First-principles data

| formula | symmetry | case | functional | remark | result |
|---|---|---|---|---|---|
| first intermediate in the cleavage of the Si–O bond of the SiO2 cluster model Si(OSiH3)F2-OSiH3 by HF2⁻ in water | - | 3 further explicit waters, etchant at 1 mol/L, associative path; at this point: adduct | ωB97M-V/SMD//B3LYP-D4 | - | Wiberg bond index of the Si–O bond to the leaving group 0.67; IAO atomic charge at the Si centre 1.99 e; q_IAO(leaving O) -1.01 e |
| ScAl | Pm-3m | bound O–vacancy pair, with the vacancy on the Al site,, O next to 1 Al and 4 Sc, including the vacancy's formation, O taken from O2 gas, removed Al referred to the pure element | PBEsol on rescaled r2SCAN geometries | not checked against measurements | solution energy E_sol excluding zero-point energy -3.80 eV; solution energy including r2SCAN zero-point energy -3.77 eV |
| aqueous oxidation of the Si-Si bond of SiH(OSiH3)2-SiH3 (a cluster model of silicon's native oxide) by H2O2 | - | 3 further explicit waters, etchant at 1 mol/L, multistep oxidation | PBE0-D3(BJ)/SMD//B3LYP-D4 | this method missed its lab check; the change with temperature is unreliable | log10 of the per-bond transition state theory rate in s⁻¹ at 80 °C in 1 M etchant -2.5 |
| single gas-phase pair of neutral Xe and La atoms | - | lowest electronic state found | scalar-relativistic r2SCAN | - | gap from the lowest to the next electron configuration found with the atoms 2.8 Å apart 0.03 eV; gap from the lowest to the next electron configuration found with the atoms 3.25 Å apart 0.02 eV; gap from the lowest to the next electron configuration found with the atoms 3.5 Å apart 0.03 eV; gap from the lowest to the next electron configuration found with the atoms 3.75 Å apart 0.03 eV |
| alpha-quartz SiO2 | - | O_i defect, net spin 1 μB at charge -1 and 0 μB at charge -2, in a metastable form at charge -2 | DD-r2SCAN | - | offset ΔQ of the potential energy curve minima for charge states -1 and -2 9.74 amu^½ Å; max. atomic displacement, -1/-2 1.19 Å |
| Pca2_1 Hf0.5Zr0.5O2 (011) slab in vacuum (8 cation layers) | - | polar axis c, Hf and Zr in alternate planes, at -1.5% biaxial strain, with 1 × (OH⁻ added on the positive face and H⁺ added on the negative face) per 36 Å² cell | LDA on r2SCAN+rVV10 geometries | not checked against measurements; rough, as the bare film leaves this phase | H2O adsorption energy per pair of charges placed on the faces, relative to the clean slab (negative if exothermic) -1.179 eV |
| gaseous TiClBr2⁻ | - | triplet, anion of: dibromochlorotitanium | ωB97X-D3(BJ) | - | Hirshfeld partial charge on titanium 0.14 e; Hirshfeld partial charge on chlorine -0.36 e; Hirshfeld atomic charge of each Br -0.39 e; Hirshfeld spin population ρ_spin(Ti) 1.88; Hirshfeld spin population ρ_spin(Cl) 0.02; Hirshfeld spin on each Br 0.05 |
| Cu | Fm-3m | freestanding (110) thin film (t = 0.76 nm), 6 atomic layers, with 5.5 O atoms/nm² adsorbed in an ordered layer on the top face, 300 K, current along [1-10] | RPBE on rescaled r2SCAN geometries | not checked against measurements | width-normalized ballistic conductance 7.21 G₀/nm; ballistic conductance per unit area 0.717 ×10¹⁵ S/m²; Sharvin conductance per unit area relative to the bulk value 0.641; electrical conductivity normalized to the bulk value for the same constant relaxation time 0.366; ballistic conductance relative to the clean film along the same crystal direction 0.578 |
| monoclinic (P21/c) Hf0.5Zr0.5O2 with Yb on 6.25% of the cation sites and compensating vacancies on 1.56% of the O sites | - | stress-free, one quasi-random Hf15Zr15Yb2O63 cell | r2SCAN+rVV10 | - | mean q_B(Yb) 2.19 e; mean q_B(Hf) 2.72 e; mean q_B(Zr) 2.68 e; mean q_B(O) -1.36 e |
| amorphous In-Ga-Zn-O (In:Ga:Zn = 2:1:1) | - | O atom (bonded to 3 In and 1 Ga at 1.93 to 2.44 Å), defect-free, quenched sample 4 | r2SCAN with semicore states | such values missed their lab check; a learned potential made the glass | electric quadrupole coupling constant C_Q of the O-17 nucleus -1.80 MHz |
| RuF5 adsorbed on Ru/Si-terminated CsCl-type RuSi(110) | - | - | optB88-vdW//rev-vdW-DF2 | the same calculation in rev-vdW-DF2 missed its lab check; some starts fell apart, so it may be short-lived | adsorption energy E_ads (negative = bound) -4.68 eV; formation energy E_f with respect to solid ruthenium and gaseous HF and H2 -0.66 eV |
| TiSi2 | Fddd | neutral Vac_Ti defect, removed Ti referred to the pure element | r2SCAN+rVV10 on rescaled r2SCAN geometries | not checked against measurements | energy of formation 4.26 eV |
| Co_3 supported on bare W2N(001) with the tetragonal β-Mo2N structure | - | lowest form found, including any reaction with the surface | GGA-PBEsol | the same calculation in r2SCAN+rVV10 missed its lab check; it reacts with the surface, and a lower structure may well be missing; its magnetic state differs between methods; the surface is metastable, as it has a lower form | E_b/n relative to isolated adatoms (positive = attractive) 0.05 eV; excess energy per atom relative to the bulk metal -0.22 eV; cluster binding energy per atom with respect to atoms in vacuum (> 0 if bound) 6.04 eV |
| ZrCl4 on clean Ta-terminated θ-TaN(0001) | - | coverage 1.12 per nm², reacted: split into ZrCl2 (on Ta) and 2 × Cl (on Ta), 2 Zr-Cl bonds opened | r2SCAN+rVV10 | this method missed its lab check; the surface is metastable, as it has a lower form; other products may be lower | adsorption energy of the reacted state relative to the gas-phase molecule (negative if exothermic) -4.70 eV |
| gas-phase reaction W(iBu)F5 → WF5 + iBu | - | - | PBE0-D3(BJ) | - | W-C bond length to the leaving ligand in the reactant 2.106 Å; cumulative Wiberg-Mayer bond order of the leaving ligand to the remaining fragment 0.90; inverse compliance constant of the breaking bond 203 N/m; net Bader charge on the leaving group in the reactant -0.15 e; bond snapping energy (electronic, unrelaxed fragments) 300 kJ/mol |
| cubic Sc2O3 | - | Cu_Sc defect, on the 8a site with 6 O neighbours at a mean 2.12 Å | DD-RSH-CAM | - | shortest Cu–O separation, defect charge +2 1.96 Å; magnitude of the Cu displacement from its lattice site for defect charge +2 0.15 Å; shortest Cu–O separation, defect charge 0 2.02 Å; magnitude of the Cu displacement from its lattice site for defect charge 0 0.00 Å; shortest Cu–O separation, defect charge -1 2.07 Å; magnitude of the Cu displacement from its lattice site for defect charge -1 0.01 Å |
| reaction Mo(OH)* + H* → Mo* + H2O* on Mo/Si-terminated tetragonal MoSi2(110) | - | - | harmonic transition-state theory on r2SCAN+rVV10//rev-vdW-DF2 | the same calculation in rev-vdW-DF2 missed its lab check on barriers; the saddle is only one stage's, and another may be higher; DFT didn't follow the whole path | lg(k_f/s⁻¹) at 200 °C, site-normalised, unit coverages -3.9; lg(k_f/s⁻¹) at 300 °C, site-normalised, unit coverages -1.1; lg(k_f/s⁻¹) at 400 °C, site-normalised, unit coverages 0.9; log10 of the reverse rate coefficient in s⁻¹ per surface site at 300 °C, for unit coverages of the reacting species 9.3 |
| gas-phase dissociative electron attachment e⁻ + PH(tBu) → P(tBu) + H⁻ | - | - | PBE0-D3(BJ)//ωB97X-D3(BJ) | not checked against measurements | thermodynamic threshold energy at 0 K 2.56 eV |
| O vacancy–NH complex near the amorphous SiO2/amorphous InGaZnO4 interface (model 2) | - | 6.6 Å into the amorphous InGaZnO4 from interface 1 | TASK | one site in one model; shallow levels aren't counted; the passivant doesn't stay bonded at the defect | stable charge state at the VBM of amorphous InGaZnO4 1 e; equilibrium charge state at E_F = E_C in a-InGaZnO4 0.00 e |
| the gas-phase ion-pair formation e⁻ + ZrMeF → ZrF⁺ + CH3⁻ + e⁻ | - | - | PBE0-D3(BJ)//ωB97X-D3(BJ) | not checked against measurements; a ground state's spin is unsure | thermodynamic threshold energy at 0 K 9.80 eV |
| CH3CH2CH2* dissociation to CH3CH2CH* + H* on the Al3Sc(111) surface exposing both Al and Sc | - | - | r2SCAN+rVV10//rev-vdW-DF2 | not checked against measurements | reaction energy at infinite separation of the adsorbed species -0.41 eV |
| wurtzite AlN with Ca on 8.33% of the cation sites and Hf on 8.33% of the cation sites | - | stress-free, one quasi-random Al40Ca4Hf4N48 cell, uniform polarization reversal through the layered hexagonal structure | HSE06 on r2SCAN+rVV10 geometries | not checked against measurements | ferroelectric switching barrier 189.0 meV per formula unit |
| Ru(0001)-(2×2) with 0.25 ML of O in hcp sites | - | N atom (bonded to 2 C and Mo; N-C 1.46 Å, N-Mo 1.96 Å) of intact adsorbed Mo(NMe2)4, coverage 0.99 per nm² | PBEsol ΔSCF on r2SCAN+rVV10 geometries | its lab check passed, but had no case like this; partly dissociated, with a bond stretched by over 18% | N 1s binding energy (referenced to the Fermi level, calibrated to one measured line) 398.33 eV |
| reaction Re(OH)3(g) → Re(OH)2(g) + OH(g) | - | - | ωB97M-V//ωB97X-D3(BJ) | not checked against measurements; includes a large, rough spin-orbit shift; a ground state's spin is unsure | bond dissociation energy (BDE) at 0 K 3.97 eV |
| Li4La3Ge4 | Immm | r2SCAN structure, axes a < b < c | HSE | - | Sharvin conductance per unit area through the (111) plane 0.244 ×10¹⁵ S/m² |
| (0001)-oriented graphite | - | one impact of a neutral 30 eV Ar atom, incident along the normal, aimed at a point 0.1 Å from the middle of the widest gap between the top atoms, on a line that passes 1.32 Å from C at the top and 1.36 Å from C at the top, slab at 0 K, depths below the host's highest atom, negative above it | r2SCAN molecular dynamics | one trajectory, not a mean | depth coordinate of the projectile at time 64.2 fs -1.66 Å; depth coordinate of the projectile at time 82.4 fs -2.34 Å; depth coordinate of the projectile at time 98 fs -2.95 Å |
| single Hf atom on freestanding 1H-phase MoSe2 monolayer with two Se vacancies on opposite faces at nearest sites | - | where it lands, in a periodic sheet of 79 atoms | r2SCAN+rVV10 | - | highest occupied level relative to vacuum on the atom side -5.10 eV; LUMO energy relative to the vacuum level on the atom's side -4.06 eV |
| amorphous Ga-Zn oxide (Ga:Zn = 5:1) | - | Ga atom (neighbours O at 1.83, 1.93 and 2.05 Å; nearest metal Ga at 3.18 Å; 1.82 Å from the defect) with the most spin in its sphere at an O vacancy (charge +1; the missing O was bonded to 3 Ga; nearest metals Ga at 1.8 Å, Ga at 2.1 Å, Ga at 2.6 Å, Ga at 3.1 Å and Ga at 3.1 Å) | HSE06 on r2SCAN geometries | a learned potential made the glass; this form is never the stable one in HSE06 | N_s↑ − N_s↓ in the atom's PAW sphere 0.224 electrons; atomic p spin population (PAW sphere) 0.119 electrons; d spin density integrated over the atom's PAW sphere 0.005 electrons |
| gaseous CH3SS | - | - | ωB97M-V//ωB97X-D3(BJ) | not checked against measurements | adiabatic IE 8.59 eV |
| reaction of water with Si(CH2SiH3)(OH)2–CH2SiH3 (model compound for SiC or SiCO) that cleaves the Si–C linkage in aqueous solution | - | 3 further explicit waters, in pure water, direct path with no adduct | ωB97M-V/C-PCM//B3LYP-D4 | this method missed its lab check | Δ‡G at 25 °C (greatest increase from the reactants or any preceding local minimum) 193.8 kJ/mol; log10 of the Eyring rate constant per bond (s⁻¹) in pure water at 25 °C -21.2 |
| hydroxylated wurtzite ZnO(0001), with 5.6 bridging OH per nm² | - | reaction SiMe3(NMe2) → SiMe3* + NMe2* (SiMe3(NMe2) = (dimethylamino)trimethylsilane), 1.08 nm² cell, gas at 10 Pa | transition-state theory on HSE06-D3(BJ)//r2SCAN+rVV10 | r2SCAN+rVV10 missed its lab check on sticking probabilities; includes a rearrangement of the surface; the polar slab has an unscreened field; the saddle may be that of another motion | activation energy for reaction out of the adsorbed state from the Arrhenius equation at 250 °C 0.51 eV; log10 of the first-order rate constant for reaction of the adsorbed species, in s⁻¹, at 250 °C 6.7; log10 of the site-normalised forward rate (s⁻¹) at 250 °C, reverse step neglected -0.1 |
| Ti at the coincidence boundary between Mo (110) and hexagonal wurtzite AlN (000-1) terminated by N | - | most stable site, one solute atom per 0.84 nm², matched at 6:5 surface cells, rotated by 19.5°, AlN strained by 1.4% and -0.6% | r²SCAN | an idealized interface, with no sites tried inside the AlN | distance from the Ti solute to the nearest N atom 2.27 Å; distance from the Ti solute to the nearest Al atom 2.71 Å; distance from the Ti solute to the nearest Mo atom 2.73 Å; Q_Bader(Ti solute) 1.28 e; Voronoi volume of the Ti solute 14.8 Å3 |